Calculated properties

Within RS-DDH, a substitutional tin impurity at the antimony site (Sn_Sb) (site 2 of 2) in GeSbF5 (space group P1) (1 out of 4) (remark: doubtful) is found to have a calculated largest spacing between adjacent energy levels near the Fermi level of 2.932 eV.